Computed values

At the hybrid DFT (HSE06) level, V2AlF9 (P-3m1) shows a calculated ε(lowest unoccupied) − ε(highest occupied) of 2.920 eV and a largest local magnetic moment (spin contribution) of 1.658 μ_B.
According to DFT (LDA), a substitutional Cl impurity at the Se site (ClSe) (next to 3 Pt) in Pt<sub>3</sub>SnS<sub>4</sub>Se<sub>4</sub> (P-3m1) (dopant: Cl, 25%) has a calculated ε(lowest unoccupied) − ε(highest occupied) of 0.000 eV.
At the DFT-PBEsol level, CoMg<sub>14</sub>Ge<sub>13</sub>O<sub>42</sub> (R3) shows a calculated ε(lowest unoccupied) − ε(highest occupied) of 0.000 eV.
According to DFT (r2SCAN), a substitutional Pb impurity at the As site (PbAs) in TaAs (tantalum arsenide) (I4<sub>1</sub>md) (1 of 18 replaced) has a calculated ε(lowest unoccupied) − ε(highest occupied) of 0.000 eV.
At the hybrid DFT (HSE06) level, a substitutional Te impurity at the Sb site (TeSb) in ordered AlAs<sub>0.2</sub>Sb<sub>0.8</sub> (I-4) (1 of 16 replaced) shows a calculated ε(lowest unoccupied) − ε(highest occupied) of 0.000 eV.
According to ωB97X, K substituting for Ti in anatase TiO2 (I41/amd) (1 in 10) has a calculated ε(lowest unoccupied) − ε(highest occupied) of 0.000 eV.
According to DFT (LDA), α-copper indium diselenide has a calculated ε(lowest unoccupied) − ε(highest occupied) of 0.022 eV.
According to r2SCAN+rVV10, a substitutional As impurity at the Se site (AsSe) (site 2 of 3) in Na<sub>2</sub>GeSe<sub>3</sub> (P2<sub>1</sub>/c) (1 of 24 replaced) has a calculated ε(lowest unoccupied) − ε(highest occupied) of 0.759 eV.
According to DFT-PBEsol, SrCaGe (P31m) has a calculated ε(lowest unoccupied) − ε(highest occupied) of 0.000 eV and a calculated max. energy gap near E<sub>F</sub> of 0.223 eV.
At the DFT (r2SCAN) level, a substitutional Si impurity at the Cu site (SiCu) (site 1 of 2) in Cu<sub>3</sub>BaO<sub>4</sub> (Cmmm) (1 of 12 replaced) (remark: doubtful: the moment doesn't fit the electron count, so bands are partly filled on this k-mesh) shows a calculated ε(lowest unoccupied) − ε(highest occupied) of 0.000 eV.
According to r2SCAN+rVV10, Zr substituting for Bi (site 2 of 2) in Bi4V2O11 (P-1) (1 in 8) has a calculated ε(lowest unoccupied) − ε(highest occupied) of 0.327 eV.
At the hybrid DFT (HSE06) level, a neutral Ca monovacancy (VCa) (site 2 of 3) in Ca<sub>5</sub>As<sub>4</sub>P<sub>4</sub> (C2/m) (26-atom host supercell) (remark: doubtful) shows a calculated ε(lowest unoccupied) − ε(highest occupied) of 0.428 eV.